{"formula": "Sn2GeSi3N8", "sg": "Pm", "case": "+1% biaxial strain in the (001) plane", "xc": "GLLB-SC", "hole conductivity effective mass (directional harmonic mean) [m_0]": 1.594}
{"formula": "Ge2SeTe", "case": "sheet", "xc": "LDA", "hole conductivity effective mass (directional harmonic mean) [m_0]": 0.174}